Calculated properties

At the HSE06 hybrid DFT level, Au on Sn's site in rutile SnO2 (space group P42/mnm) (charge 0, spin 1/2, about C2h symmetry, nucleus: Sn with 6 O at 2.05 to 2.09 Å, 3.71 Å from the atom with the most spin, mean of 4 alike) (remark: the isotropic part lacks core polarization) shows a principal ¹¹⁹Sn hyperfine value (smallest in size) of -6.66 MHz, a principal ¹¹⁹Sn hyperfine value (middle in size) of -6.92 MHz and a principal ¹¹⁹Sn hyperfine value (largest in size) of -10.4 MHz.